DFT results

Rb2CaSe2O8 (R-3m) (-2.25% biaxial strain in the (0001) plane, other dimensions held) was studied in DFT-r2SCAN (remark: doubtful), where its hole eff. mass (directional harmonic avg.) equals 3.371 m_0.
Within DFT-PBEsol, Br4 Cr1 Li2 (C2/m) (biaxially strained by +1.6% in the (010) plane) is found to have a hole eff. mass (directional harmonic avg.) of 3.659 m_0, a maximum local spin moment of 3.393 μB, an E_strain of 1.151 meV atom⁻¹ and an average of the two in-plane principal stresses (tension taken as positive) of 0.578 GPa.
Al1 Ga2 N4 Sc1 (Pm) ([100], [010] shear strain component = +2.25%) was studied in DFT-PBEsol (remark: doubtful), where its hole eff. mass (directional harmonic avg.) equals 0.682 m_0.
Within PBEsol+D3(BJ), Ag1 I4 Li3 (Pc) is found to have a hole eff. mass (directional harmonic avg.) of 0.942 m_0.
As1 Ga3 In2 P4 (Cm) (under 2 GPa) was studied in DFT-PBEsol, where its hole eff. mass (directional harmonic avg.) equals 0.169 m_0.
Ca1 In2 O6 Sn1 (R-3) was studied in DFT-HSE06 (remark: doubtful), where its hole eff. mass (directional harmonic avg.) equals 1.560 m_0.
CdHgZn6Te8 (Cm) (+3% uniaxial strain along [010], other dimensions held) was studied in DFT-PBEsol, where its hole eff. mass (directional harmonic avg.) equals 0.175 m_0, its E_strain equals 5.511 meV atom⁻¹ and its uniaxial stress (tension positive) equals 2.071 GPa.
Within DFT-PBEsol, Ag2 Cl4 Mn1 (I-4) is found to have a hole eff. mass (directional harmonic avg.) of 1.153 m_0 and a maximum local spin moment of 4.211 μB.
When MoSe2 (phase not stated) is measured, the hole mass is 0.75 m_e (monolayer, spin-resolved, heavier of two spin-split valence bands). Within SOGGA11, molybdenum(IV) selenide (MoSe2) (P-6m2) (under 1 GPa) is found to have a hole eff. mass (directional harmonic avg.) of 1.150 m_0.
Within HSE06+D3, C6H16O4P2 (P-1) (under 4 GPa) (remark: doubtful) is found to have a hole eff. mass (directional harmonic avg.) of 1.279 m_0.
rhombohedral cesium lead trifluoride was studied in DFT (LDA), where its hole eff. mass (directional harmonic avg.) equals 0.632 m_0.
C2H4N2S2 (P21/c) was studied in DFT (LDA) (remark: doubtful), where its hole eff. mass (directional harmonic avg.) equals 2.646 m_0.
Cu1 In1 S3 Sr1 (Cmcm) was studied in AK13, where its hole eff. mass (directional harmonic avg.) equals 2.481 m_0.
Within DFT-r2SCAN, Mg2GeO4 (C2/m) (on the lattice of Mg2SnO4) (remark: doubtful: a control may not isolate what it is meant to, or may not be quite as described) is found to have a hole eff. mass (directional harmonic avg.) of 2.517 m_0 and a median energy of optical transitions of 10.53 eV.
Within DFT-r2SCAN, Hg1 Se4 Zn3 (Pmm2) is found to have a hole eff. mass (directional harmonic avg.) of 0.241 m_0.
Within WC, MgCdZn2O4 (Pm) is found to have a hole eff. mass (directional harmonic avg.) of 0.521 m_0.
strontium tin oxide (SrSnO3) (Imma) (+3.6% axial strain in the [010] direction) was studied in DFT-HSE06 (remark: doubtful), where its hole eff. mass (directional harmonic avg.) equals 1.636 m_0.
Cu4Hg2SiGeS4Se4 (P1) (at 8 GPa) was studied in DFT-PBEsol, where its hole eff. mass (directional harmonic avg.) equals 0.360 m_0.
C6H7N3O3 (P2_1/c) (biaxially strained by +0.8% in the (001) plane) was studied in optB88-vdW (remark: doubtful), where its hole eff. mass (directional harmonic avg.) equals 5.215 m_0.
Br3 In1 K1 (R3) was studied in WC, where its hole eff. mass (directional harmonic avg.) equals 1.071 m_0.
Within DFT-r2SCAN, Ba1 Hf1 O8 Sb2 (C2/m) (remark: doubtful) is found to have a hole eff. mass (directional harmonic avg.) of 3.355 m_0.
Within DFT-PBEsol, Cd1 Se3 Te1 Zn3 (R3m) (using the MgZn3Se3Te cell parameters) is found to have a hole eff. mass (directional harmonic avg.) of 0.204 m_0.
Within DFT-r2SCAN, Na5H4F (R-3m) (+1% biaxial strain in the (0001) plane, other dimensions held) is found to have a hole eff. mass (directional harmonic avg.) of 2.400 m_0, an E_strain of 0.632 meV atom⁻¹ and an average of the two in-plane principal stresses (tension taken as positive) of 0.748 GPa.
Within GLLB-SC, O3 Sn1 Zr1 (Amm2) (biaxially strained by +0.5% in the (010) plane) is found to have a hole eff. mass (directional harmonic avg.) of 0.697 m_0.
Within DFT (LDA), Ag2 Mg1 Se4 Zr1 (I-4) (biaxially strained by +1.2% in the (001) plane) is found to have a hole eff. mass (directional harmonic avg.) of 1.028 m_0.
Na1 O9 Rb2 Ta3 (P-3m1) (using the K2NaTa3O9 cell parameters) was studied in TASK (remark: doubtful), where its hole eff. mass (directional harmonic avg.) equals 1.472 m_0.
Within DFT-r2SCAN, Cs3TaSe3Te (Cmc21) is found to have a hole eff. mass (directional harmonic avg.) of 1.861 m_0.
Within r2SCAN+rVV10, stannous bromide (SnBr2) (Pnma) (remark: doubtful) is found to have a hole eff. mass (directional harmonic avg.) of 0.826 m_0.
Within r2SCAN+rVV10, Cu1 Mo1 P2 Se6 (C2) is found to have a hole eff. mass (directional harmonic avg.) of 0.898 m_0 and a maximum local spin moment of 2.329 μB.
C4H7BrClNS2 (Cc) was studied in DFT-r2SCAN, where its hole eff. mass (directional harmonic avg.) equals 3.146 m_0.
Within DFT-r2SCAN, Rb2SbSeCl5 (I4mm) (remark: doubtful: the gap is so narrow that the bands may be inverted) is found to have a hole eff. mass (directional harmonic avg.) of 0.802 m_0.
Within MS2, In3GaTa4O16 (C2) is found to have a hole eff. mass (directional harmonic avg.) of 2.125 m_0.